First-principles data

A sulfur dopant on an oxygen site in baddeleyite-type hafnium(IV) oxide (charge +1, spin 1/2, on the O site with 3 Hf at a mean 2.08 Å, about C1 symmetry, nucleus: Hf with 6 O at 2.05 to 2.25 Å and 1 S at 2.43 Å, 2.43 Å from the atom with the most spin) was studied in hybrid DFT (HSE06) (remark: this charge is never the stable one; the isotropic part lacks core polarization), where its principal ¹⁷⁷Hf hyperfine value (smallest in size) equals 4.36 MHz, its principal ¹⁷⁷Hf hyperfine value (middle in size) equals 5.08 MHz and its principal ¹⁷⁷Hf hyperfine value (largest in size) equals 14.0 MHz.